Simulation summary

- amorphous HfO₂ with 6.7 OH/nm², reaction [C2H5O]* + Hf(MeCp)2Me(OMe) → Me* + [C2H5O]Hf(MeCp)2(OMe) (Hf(MeCp)2Me(OMe) = methoxo(methyl)bis(methylcyclopentadienyl)hafnium) at a full inhibitor layer of ethanol (bound by EtOH + OH* → C2H5O* + H2O; 5.9 per nm²), less one molecule per cell,, 1.19 nm² surface unit cell, gas-phase pressure of 10 Pa: transition-state theory on rev-vdW-DF2//r2SCAN+rVV10 (remark: not checked against measurements; from a constrained structure, not a true saddle; one patch of a glass that a learned potential made; with estimated vibrations) log10 of the forward rate constant from the adsorbed state (s⁻¹) at 250 °C -18.1